First-principles data

formula, symmetry, theory, remark, formation energy [eV/atom]
rubidium hexafluoroiridate(V), R-3m, DFT-LDA, -, -2.14
Sb4S2TeSe3, Pm, DFT-LDA, doubtful: it includes the strain energy of another functional's geometry, -0.25
HgMg4SSe4, R3m, GGA-PBEsol, -, -1.04
cesium potassium zirconium fluoride (CsKZrF6), P312, BEEF-vdW, -, -3.54
indium gallium arsenide (InGa2As3), C222, AM05, doubtful: it includes the strain energy of another functional's geometry, -0.27
In4AlN2Sb3, R3m, HSE06 hybrid DFT, -, 0.17
lanthanum copper carbide (LaCuC2), Cmcm, r2SCAN meta-GGA, -, -0.07
IrCuGa4 intermetallic, P4/mmm, PET-OMAD-S (machine-learned potential), -, -0.24